compound; symmetry; case; method; remark; result
Ba2YbReO6; Fm-3m; -; r2SCAN; -; net magnetic moment 0.00 μB per atom
Ag2Te; P-3m1; -; HSE06; -; theoretical layer band gap 1.16 eV
ScAsO4; Cmcm; (001) surface, ending in half a plane of Sc over O, from the bulk band edges; HSE06; -; electron affinity 1.88 eV
tau-boride Co20Al3B6(100) surface; -; top layer half a plane of Al, then B; r2SCAN; -; moment within spheres of topmost atoms (Co) 1.87 μB
PbZrO3; Amm2; vacancy-mediated O self-diffusion, ion charge: -2, path: the easiest; r²SCAN on a learned potential's paths; -; migration barrier 0.50 eV
CaCu4P2(100) surface; P42/mnm; top layer P, then Cu; r2SCAN; -; tensile surface stress averaged over directions 0.1 N/m
Pd(IO3)2; Pbca; O vacancy, site 8c at 0.18 -0.01 0.45; HSE06; -; "transition level above valence band (0/-1) 2.02 eV; transition level below conduction band (0/-1) 0.83 eV"
Mo0.25Fe0.75; Im-3m; random alloy; r2SCAN; -; "mixing energy 114.6 meV/atom; interaction parameter 0.611 eV per shared site; net spin moment 1.76 μB/atom; density 8.63 g/cm³; volume above Vegard's law 0.1 %"
In3AlAs4; P-43m; antisite As on the Al sublattice (As_Al); r²SCAN+rVV10 with HSE06 band edges; -; "transition level above valence band (+2/+1) 0.34 eV; transition level below conduction band (+2/+1) 0.69 eV; transition level above valence band (+1/0) 0.73 eV; transition level below conduction band (+1/0) 0.31 eV"
3R-WS2; R3m; interstitial W; r²SCAN+rVV10 with HSE06 band edges; further charges may be stable; "unpaired electrons (charge +2) 0.00; unpaired electrons (charge +1) 1; unpaired electrons (charge 0) 0.00"
Cu6NbVTe8; P-42m; W atom occupying a Nb lattice site (W_Nb), in the growth regime where the defect forms most readily; r²SCAN+rVV10 with HSE06 band edges; further charges may be stable; "formation energy with Fermi level at valence band top (charge +1) -0.38 eV; formation energy with Fermi level at valence band top (charge 0) 0.78 eV"
Ba7In2Se6F8; C2/m; (001) surface, ending in half a plane of BaF2 over Ba, from the bulk band edges; r2SCAN; -; electron affinity 2.62 eV
HfTaSn; I4/mmm; (001) surface, ending in Hf over Sn; r2SCAN; -; outer atoms move out from slab middle (Hf) -0.33 Å
hexagonal Li2O2; P63/mmc; F on O's site; r²SCAN with HSE06 band edges; further charges may be stable; "transition level above valence band (0/-1) 1.59 eV; transition level below conduction band (0/-1) 2.85 eV"
hexagonal Ga2S3; -; Ni atom occupying a Ga lattice site (Ni_Ga), 6a site, fractional coordinates 0.02, 0.36, 0.66, growth limit where the defect forms most readily; r²SCAN with HSE06 band edges; -; "formation energy with Fermi level at valence band top (charge +2) 1.73 eV; formation energy with Fermi level at valence band top (charge +1) 1.03 eV; formation energy with Fermi level at valence band top (charge 0) 1.17 eV; formation energy with Fermi level at valence band top (charge -1) 2.02 eV; formation energy with Fermi level at valence band top (charge -2) 4.43 eV; formation energy with Fermi level at valence band top (charge -3) 7.55 eV"
AgMoO2(PO4); P21/c; self-trapped electron; r2SCAN; -; "trapping energy 0.52 eV; level below conduction band 1.15 eV; distortion energy 0.63 eV; hopping barrier 0.16 eV"
TiTa2AlC2(0001) surface; P63/mmc; top layer Ta, then C; r2SCAN; -; work function 5.01 eV
Ag4CdSi2S7; Cc; Co atom occupying a Cd lattice site (Co_Cd); r²SCAN with HSE06 band edges; further charges may be stable; "zero phonon line (hole capture at charge -1) 1.85 eV; relaxation energy (hole capture at charge -1) 0.29 eV; mean phonon energy (hole capture at charge -1) 33 meV; lower bound on the Huang Rhys factor (hole capture at charge -1) 8.8; classical barrier to nonradiative capture (hole capture at charge -1) 2.06 eV; emission peak if radiative (hole capture at charge -1) 1.56 eV"
delafossite LaCuO2; -; Mg atom occupying a Cu lattice site (Mg_Cu); r²SCAN with HSE06 band edges; -; "transition level above valence band (+1/0) 2.65 eV; transition level below conduction band (+1/0) 1.22 eV; transition level above valence band (0/-1) 2.88 eV; transition level below conduction band (0/-1) 0.98 eV"
hP12-WB2; P63/mmc; (10-12) surface, ending in W over B; r2SCAN; -; tensile surface stress averaged over directions 2.9 N/m
cubic Sc2O3; -; Fe interstitial defect (Fe_i); DD-RSH-CAM; further charges may be stable; emission width at 300 K (electron capture at charge +3) 0.73 eV
Ruddlesden–Popper Sr3Ti2O7; I4/mmm; (110) surface, ending in half a plane of O over Sr3Ti2O3; r2SCAN; -; surface energy 1.12 J/m²
WMoSe4; P-6m2; Nb atom occupying a W lattice site (Nb_W), in the growth regime where the defect forms most readily; r²SCAN+rVV10 with HSE06 band edges; -; "formation energy with Fermi level at valence band top (charge 0) 0.38 eV; formation energy with Fermi level at valence band top (charge -1) 0.47 eV"
La3Ti2O7; I4/mmm; (101) surface, ending in half a plane of La over O, La and O; r2SCAN; -; outer atoms move out from slab middle (La) -0.41 Å